At the r2SCAN meta-GGA level, CsNaK₂Cl₄ (space group Amm2) shows a mean Na–neighbor distance (8 nearest neighbors) of 3.422 Å.